Computed values

| Crystal | Space group | Case | Theory | Remark | Result |
|---|---|---|---|---|---|
| PtCu3 | Pm-3m | +1.2% biaxial strain in the (001) plane | r²SCAN-L | - | average DOS within approximately ±0.2 eV of the Fermi level 0.455 states/eV per atom; E_strained − E_unstrained 1.991 meV/atom; average in-plane stress (tensile positive) 1.588 GPa |
| Pt | Im-3m | - | LDA (VWN) | - | average DOS within approximately ±0.2 eV of the Fermi level 0.972 states/eV per atom; avg. Fermi velocity vF 6.741 10⁵ m/s |
| In₄Al₂AsBi₅ | P3m1 | - | DFT-HSE06 | - | calculated electronic band gap 0.00 eV |
| NbTaW2Si2 | Fmm2 | on the lattice of HfTaW2Si2 | DFT-r2SCAN | - | average DOS within approximately ±0.2 eV of the Fermi level 0.719 states/eV per atom; free-carrier plasma energy averaged over all directions 4.194 eV; orientation-averaged ρλ product 11.48 10⁻¹⁶ Ω m² |
| MgCd₂HgTe₄ | Pm | at a pressure of 2 GPa | DFT-HSE06 | - | mean atomic volume 33.4 Å³/atom |
| LiZn₂GaS₄ | I4̄2m | at a pressure of 15 GPa | optB88-vdW | - | calculated minimum direct band gap 3.284 eV |
| TaRu₃B | Pm3̄m | - | SevenNet-0 (machine-learned potential) | - | longitudinal sound velocity vl (polycrystalline) 5.380 km/s; polycrystalline transverse sound velocity 2.393 km/s; θD^el 337.3 K |
| ScPt₂Sn | P4/mmm | - | AM05 | - | average DOS within approximately ±0.2 eV of the Fermi level 0.496 states/eV per atom; avg. Fermi velocity vF 5.228 10⁵ m/s |
| Ti4NbCu3 | P4/mmm | - | MACE-MPA-0 (machine-learned potential) | - | bulk elastic modulus 110 GPa |
| InGa₅P₅Sb | P3m1 | under biaxial strain of +2.4% in the (0001) plane | DFT-HSE06 | - | calculated minimum direct band gap 0.354 eV; E_strained − E_unstrained 13.46 meV/atom; average in-plane stress (tensile positive) 3.825 GPa |
| RbRhS₂ | R3̄m | - | BLYP | doubtful: it includes the strain energy of another functional's geometry | ΔEf -0.81 eV per atom |
| Ga₃AlN₂P₂ | P3m1 | uniaxially strained by +0.75% along [112̄0] | DFT-r2SCAN | - | mean atomic volume 15.6 Å³/atom |